At the RPBE on rescaled r²SCAN geometries level, a free-standing 1.29 nm thick (100) film of NiAl (space group Pm-3m) (9 atomic layers, both faces Al-terminated) (remark: not checked against measurements) shows an excess energy with respect to bulk at 0 K with metallic aluminum as the reference for surplus atoms of 0.151 eV atom⁻¹ and an excess energy normalised by nominal surface area (T = 0 K, extra atoms referred to aluminum metal) of 1.28 J m⁻². At the PBEsol + transition-state theory with r²SCAN vibrations level, an Al vacancy defect (Vac_Al) in Cu3Al (space group Pmmn) (with b the longer of the a and b axes) (remark: the same calculation in r2SCAN missed its lab check on diffusion in compounds; its lowest form is Cu vacancy plus Cu on Al's site) shows a log10 D_d ∥ a (defect diffusivity in cm²/s, T = 300 °C) of -12.8. At the ωB97M-V/SMD//B3LYP-D4 with no outer waters level, the uncharged aqueous species [Hf(C2H5O2)(OH)3(H2O)] (distorted octahedral, singlet, ligand bound by 1 alcohol O and 1 alcohol OH, protonated at coordinated alcohol O; ligand, in any protonation state: ethylene glycol) shows a Wiberg bond order from Hf to the ligand's alcohol O of 0.71, a Wiberg bond order from Hf to the ligand's alcohol OH of 0.29, a smallest WBI between Hf and coordinated OH⁻ of 0.77, a max. WBI(Hf–OH) of 0.82 and a Hf–OH₂ bond order (Wiberg) of 0.27. At the r2SCAN level, a Ga atom (bonded to 4 O at 1.79 to 1.86 Å) in amorphous mixed oxide of indium, gallium and zinc in the atomic proportions 1:2:1 (undefected host, quenched structure no. 4) (remark: such values missed their lab check; a learned potential made the glass) shows a nuclear quadrupole coupling constant C_Q of ⁷¹Ga of 15.9 MHz and an asymmetry η_Q of the quadrupole coupling tensor of 0.28. At the RPBE level, TaN (space group P-6m2) (WC-type crystal, [0001] tensile test, cell otherwise free to relax) (remark: the same calculation in r2SCAN missed its lab check; in r2SCAN an instability sets in before the peak) shows an ideal strength in tension (first peak of the true stress vs. strain curve) of 104.8 GPa. According to RPBE on rescaled rev-vdW-DF2 geometries, W-doped stepped Ru(10-15) (one dopant atom on the Ru site 3.9 Å below the surface) (remark: the same calculation in rev-vdW-DF2 missed its lab check on pure metals) has a W_Ru defect formation energy with chemical potentials from solid W and solid Ru of -0.34 eV. According to LAK on r²SCAN geometries, a Ga atom (bonded to 4 O; 3.40 Å from the defect) at an O vacancy (charge 0; the missing O was bonded to 1 In and 2 Ga; nearest metals In at 1.5 Å, Ga at 1.8 Å, Ga at 2.5 Å, Ga at 3.4 Å and Ga at 3.7 Å) in a-In-Ga-O (cation ratio In:Ga = 1:5) (remark: such values missed their lab check; a learned potential made the glass) has a nuclear quadrupole coupling constant C_Q of ⁷¹Ga of 16.9 MHz. According to r2SCAN, a defect pair of interstitial O and Y-site Si (O_i–Si_Y) in C-type Y2O3 (charge -1, on the Y site with 6 O at 2.25 to 2.33 Å, atom: Y with 7 O at 2.23 to 2.77 Å, 2.3 Å from the defect) has a ground-state q_Bader(Y) of 2.21 e and a Bader charge difference Δq of Y (defective minus pristine crystal) of 0.01 e. At the HSE06 level, interstitial Ni (Ni_i) in monoclinic HfO2 (space group P2_1/c) (charge -1, spin 1/2, about C1 symmetry, nucleus: Ni with 3 O at 1.94 to 2.14 Å and 5 Hf at 2.56 to 2.71 Å, part of the defect and with the most spin) (remark: transition-metal guests' couplings missed their lab check; this charge is never the stable one; much of the isotropic part may be the PAW potential's error; the orbital term is left out, and may be large) shows a ⁶¹Ni principal hyperfine coupling constant of smallest magnitude of 4.52 MHz, a nickel-61 hyperfine interaction tensor eigenvalue of second-largest magnitude of -101 MHz, a ⁶¹Ni A-tensor principal value of greatest magnitude of -195 MHz and a ⁶¹Ni core-polarisation contact hyperfine term of 55.0 MHz. At the r²SCAN on HSE06 geometries level, Hf on In's site next to interstitial O in InGaZnO4 (space group P2/m) (Ga and Zn ordered in rows, charge +2, spin 1/2, on the In site with 6 O at a mean 2.19 Å, about Cs symmetry, nucleus: O with 1 Zn at 2.03 Å, 1 Hf at 2.17 Å and 2 In at 2.17 to 2.19 Å, 2.67 Å from the atom with the most spin, mean of 2 alike) (remark: in a test radical the isotropic part was over 25% off the all-electron value) shows a Fermi contact hyperfine coupling a_iso of ¹⁷O of -5.39 MHz and an A_dip(¹⁷O) (A∥ = A_iso + 2A_dip) of -4.11 MHz. According to r²SCAN+rVV10, cerium-doped Pca2_1 HfO2 (12.5% of cation sites) with the dopants filling neighbouring cation planes perpendicular to the polar c axis successively (fully relaxed Hf28Ce4O64 supercell) has a cell parameter a of 5.270 Å, a unit-cell dimension along the b axis of 5.077 Å and a unit-cell dimension along the c axis of 5.102 Å. According to HSE06 + one-dimensional multiphonon theory, interstitial H in zinc-blende InP (space group F-43m) (net spin 1 μB at charge 0 and 0 μB at charge -1, in a metastable form at charge 0) (remark: one charge is never the lowest (negative U); from an extrapolated curve; other routes probably dominate; such values missed their lab check badly, and real capture can be far faster) has a hole-capture cross section of the -1 charge state at 300 K, direct multiphonon process of 9.1e-15 cm², a hole-capture cross section of the -1 charge state at 150 K, direct multiphonon process of 1.7e-14 cm², a hole-capture cross section of the -1 charge state at 450 K, direct multiphonon process of 5.9e-15 cm², a hole trapping coefficient at 300 K via direct multiphonon emission, trap charge state -1 prior to capture of 1.3e-07 cm³/s and an E_a of the hole-capture cross-section σ_p(T) around 300 K (initial charge state q = -1) of -0.03 eV. According to ωB97X-D3(BJ), the transition state for gas-phase ligand exchange between PtCl2(CO)2 and BH3 to give PtHCl(CO)2 and BH2Cl (singlet pathway) has a Pt-Cl distance (breaking bond) of 2.44 Å, a Mayer bond order of the breaking Pt–Cl bond of 0.48, a B-H distance (breaking bond) of 1.27 Å, a Mayer bond order of the breaking B–H bond of 0.75, a forming Pt–H bond length of 1.99 Å and a forming-bond Pt-H Mayer BO of 0.16. At the r2SCAN level, R3m-structured InGaZnO4 with 7.7×10²⁰ Zr atoms per cubic centimeter in place of 6.25% of its Zn atoms (crystal with Ga and Zn in separate layers, periodic array of neutral dopants, at the undoped r2SCAN lattice, site symmetry 3m) (remark: not checked against measurements) shows a mean radius R_1 of the first coordination shell of Zr of 1.990 Å, a shortest Zr nearest-neighbor distance of 1.990 Å, a longest first-neighbour distance around the zirconium atom of 1.991 Å, a magnitude of the Zr off-centring from the lattice site of 0.02 Å and a mean nearest-neighbour distance at the substitution site in the pristine host of 1.987 Å. At the r²SCAN-D4//ωB97X-D3(BJ) level, the gas-phase dissociative ionization e⁻ + BMeEt → BMe + C2H5⁺ + 2 e⁻ (remark: not checked against measurements) shows an E_th (thermochemical, 0 K) of 11.53 eV. At the r²SCAN+rVV10 level, ClF3 on an otherwise clean Co(0001) surface (coverage 1.19 per nm², reacted: split into Cl (on Co) and 3 × F (on Co), 3 Cl-F bonds opened) (remark: this method missed its lab check) shows an E_ads for reactive adsorption from the gas phase (negative if exothermic) of -11.23 eV. According to scalar-relativistic Hartree-Fock, an isolated neutral Fe–Os atom pair (lowest-energy state found, zero impact parameter, as a function of c.m. collision energy) (remark: not checked against measurements) has a distance of closest approach r_0 at E = 300 eV of 0.852 Å, a distance of closest approach r_0 at E = 1000 eV of 0.644 Å and a distance of closest approach r_0 at E = 3000 eV of 0.4672 Å. According to PBE0-D3(BJ), the gas-phase reaction Mo(CO)5(NCMe) → Mo(CO)5 + MeCN (NCMe: acetonitrile) has a R(Mo-N_LG) in the reactant, LG = leaving group of 2.179 Å, a total Mayer-Wiberg bond order to the leaving ligand of 0.38, a k_rel (relaxed force constant) of the bond undergoing dissociation of 124 N/m, a Bader charge of the leaving ligand in the reactant of -0.03 e and a non-ZPE-corrected dissociation energy to fragments in their unrelaxed geometries of 136 kJ mol⁻¹. According to HSE06 on r²SCAN geometries, an O atom (bonded to 3 In and 1 Ga at 1.84 to 2.41 Å) in amorphous mixed oxide of indium, gallium and zinc in the atomic proportions 1:3:2 (undefected host, quenched structure no. 3) (remark: such values missed their lab check; a learned potential made the glass) has a ¹⁷O C_Q of -2.70 MHz. At the r²SCAN on HSE06 geometries level, a vacancy of O in α-quartz SiO2 (space group P3221) (charge +1, spin 1/2, about C1 symmetry, nucleus: O with 2 Si at 1.61 Å, 4.2 Å from the atom with the most spin, mean of 2 alike) (remark: this charge is never the stable one) shows a nuclear quadrupole coupling constant of ¹⁷O of -5.13 MHz and a net spin within the atom's Voronoi cell of 0.002 electrons. According to PBEsol on HSE06 geometries, the model's 2 Si atoms bonded to three N and one H in the amorphous Si3N4 in a stack of Si(111)–Si3N4 interface (remark: atoms' shifts narrowly missed their lab check; one small model of the interface; the frozen core made Si's shifts 12% too large in test molecules; includes this model's interface dipole) has a mean initial-state Si 2p core-level shift (CLS), referenced to the average BE inside the Si of 0.74 eV, a minimum initial-state Si 2p core-level shift relative to the mean line inside the Si of 0.58 eV and a highest Si 2p core-level binding-energy shift without final-state effects, measured from the mean line inside the silicon of 0.91 eV. According to PBEsol (partly with r²SCAN force constants), cubic CdTe has a phonon cutoff frequency of 4.87 THz, a direction-averaged v_ST of 1.49 km/s, an angle-averaged fast transverse acoustic (FTA) wave speed of 1.81 km/s and an orientation-averaged P-wave velocity V_P of 3.26 km/s. According to PBE0-D3(BJ), the gas-phase reaction HfCp(OiPr)3 → HfCpH(OiPr)2 + Me2CO has an imaginary frequency of the transition state (absolute value) of 101 cm-1, a transition-state C-H bond length (bond being broken) of 2.177 Å, a transition-state Hf-O bond length (bond being broken) of 2.532 Å and a forming Hf-H bond length in the transition state of 1.887 Å. According to r²SCAN+rVV10, interstitial Ru (Ru_i) in rhombohedral GeTe has a Bader charge of the Ru atom in charge state +1 of -0.17 e, a Bader charge of the Ru atom in charge state -1 of -0.31 e and a Bader charge of the Ru atom in charge state -2 of -0.38 e. At the ωB97X-D3(BJ) level, gaseous ZnI2 (name: zinc diiodide) shows a Hirshfeld charge q(Zn) of 0.42 e and a Hirshfeld charge on each I atom of -0.21 e. According to RPBE, an In dangling bond (back-bonded to two P and one O) near the Al2O3/In-terminated InP(001) interface (0.5 Å into the InP from interface 1, the upper cation-terminated (001) face of InP against Al2O3, total charge 0, reaction: In• + H2 → In-H + H) (remark: one path at one site in one model; the released atom ends up bonded, not free; not checked against measurements) has a forward energy barrier of 1.27 eV. According to RPBE + transition-state theory with r²SCAN vibrations, Al5W (space group P6322) (0.2 at.% excess W) (remark: the same calculation in r2SCAN missed its lab check on diffusion in compounds; a lower path may exist) has an activation energy for net-transport (non-tracer) diffusion of Al in the basal plane at 300 °C of 1.56 eV, a lg(D_⊥c/(cm²/s)) of Al, net-transport non-tracer diffusivity, T = 100 °C of -22.9, a lg(D_⊥c/(cm²/s)) of Al, net-transport non-tracer diffusivity, T = 300 °C of -15.6 and a lg(D_⊥c/(cm²/s)) of Al, net-transport non-tracer diffusivity, T = 400 °C of -13.6. At the r²SCAN + SOC level, YNiGa4 (space group Cmcm) (relaxed using the r2SCAN functional, a the shortest axis and b the longest) shows a Fermi velocity averaged over the Fermi surface of 7.47 ×10⁵ m/s. At the HSE06 level, interstitial H in amorphous Ga-Zn oxide (Ga:Zn = 5:1) (174-atom sample no. 2) (remark: a learned potential made the glass; not checked against measurements; the RPA puts such levels lower in energy) shows a (+1/-1) CTL below the CBM (minimum-energy site for each charge, hydridic H only at -1) of -0.12 eV and a (+1/-1) charge transition level below the conduction band minimum, between the most stable site of each charge state of 0.06 eV. According to LDA, Al/F co-doped BaTiO3 perovskite (1 Al replacing Ti and 1 F replacing O per 8 f.u.) (most favorable arrangement found, cell and ions relaxed, space group Cm (No. 8), referred to pseudo-cubic axes a ≤ b ≤ c) (remark: the same calculation in PBEsol on the r2SCAN+rVV10 structure missed its lab check) has an optical relative permittivity parallel to a of 6.09, an electronic dielectric constant ε_∞ along b of 6.09 and an ε_∞ along c of 5.64. At the r²SCAN+rVV10 level, one NH3 molecule in amorphous SiCN:H with a hydrogen content of 21 at.% (simulation cell Si46N32C26H28) (transition-state geometry, bottleneck of one supercell, Si9C4N5 ring, centered 1.39 Å from the nearest atom of the pristine host, shortest guest–host distance 1.69 Å for H···H) (remark: the glass is a bond-switching model; for the intact gas, which may also react with the glass) shows a highest harmonic normal-mode frequency of the gas species with the glass network fixed of 3640 cm-1, a 2nd highest harmonic frequency of the guest (host atoms fixed) of 3590 cm-1, a rigid-host harmonic frequency ω of guest mode 3 (in descending order of frequency) of 3440 cm-1, a 4th largest harmonic wavenumber of the guest species with the host immobilized of 1630 cm-1, a 5th largest harmonic wavenumber of the guest species with the host immobilized of 1630 cm-1 and a 6th largest harmonic wavenumber of the guest species with the host immobilized of 1120 cm-1. At the r²SCAN+rVV10 level, the reaction Si-O + H2 → Si-H + H-O of one molecule with one Si-O bond in amorphous SiO2 with one OH group to six Si (modelled as Si36O75H6) (at the bond with the lowest transition state found) (remark: barely checked against measurements; the glass is a bond-switching model; probably about 0.2 eV too low, to judge by coupled cluster on molecules) shows an activation energy relative to the molecule's lowest-energy state next to the bond of 2.16 eV.